{"formula": "amorphous In-Ga-Zn oxide (In:Ga:Zn = 2:2:1)", "case": "hydroxyl's O at interstitial H (charge +1)", "xc": "r²SCAN with half a core hole", "remark": "such values missed their lab check; a learned potential made the glass; some sites include a lasting rearrangement of the glass", "mean O K-edge centroid energy for 33 sites (528–548 eV window, 1 eV broadening, calibrated against the experimental ZnO peak) [eV]": 540.13, "O K-edge XANES centroid energy (min. of 33 sites, range 528–548 eV, broadening 1 eV, calibrated to the expt. ZnO peak) [eV]": 539.63, "spectral centre of mass of the O K-edge absorption (528 to 548 eV, 1 eV smearing, calibrated using the measured peak of ZnO, maximum among 33 sites) [eV]": 540.89, "1σ of the O K-edge XANES centroid (N = 33 sites) [eV]": 0.31, "O K-edge XAS centroid (528–548 eV, 1 eV broadening, calibrated to the measured ZnO peak, averaged over the 3 O sites bonded to 2 Ga) [eV]": 540.55}
{"formula": "a-InGaZnO (In:Ga:Zn = 4:2:3)", "case": "hydroxyl's O at interstitial H (charge +1)", "xc": "r²SCAN with half a core hole", "remark": "such values missed their lab check; a learned potential made the glass; some sites aren't minima in HSE06; some sites include a lasting rearrangement of the glass", "O K-edge XAS centroid (528–548 eV, 1 eV broadening, calibrated to the measured ZnO peak, averaged over the 4 O sites bonded to 3 In) [eV]": 539.79, "E_onset(defect) − E_onset(defect-free) for the O K edge of the same atom, averaged over 24 sites [eV]": 1.97, "chemical shift of the O K absorption edge onset relative to the same atom with no defect (bottom of the range over 24 sites) [eV]": 1.03, "O K-edge absorption onset shift relative to the same atom without the defect, maximum over 24 sites [eV]": 2.58, "1σ scatter of the energy shift of the O K-edge XAS onset over 24 sites [eV]": 0.43}